Task: estimate the r²SCAN result for As2 Cu1 Pd7 in I4/mmm.
Answer: formation energy from the elements -0.28 eV atom⁻¹

Task: estimate the r²SCAN result for Al1 O16 Rh3 Sr8 in I-42m.
Answer: formation energy from the elements -2.42 eV atom⁻¹

Task: estimate the r²SCAN result for Ge4 Ni1 in I4/mmm.
Answer: formation energy from the elements 0.09 eV atom⁻¹

Task: estimate the r²SCAN result for Zr3NiAu2Al3 in P-62m.
Answer: formation energy from the elements -0.72 eV atom⁻¹

Q: What does r²SCAN+U give for Co1 F6 Ti1 in C2/m?
A: The formation energy from the elements is -3.17 eV atom⁻¹.

Q: What does r²SCAN give for Al1 Ca1 In1 Sr1 in F-43m?
A: The formation energy from the elements is -0.34 eV atom⁻¹.

Task: estimate the r²SCAN result for Ge2 La1 Pd3 in C2/m.
Answer: formation energy from the elements -0.83 eV atom⁻¹

Task: estimate the r²SCAN result for Ga2O3 in Pbcn.
Answer: formation energy from the elements -2.01 eV atom⁻¹
In the lab, Ga2O3 (β, monoclinic, C2/m) shows a formation enthalpy of -1089.1 kJ/mol.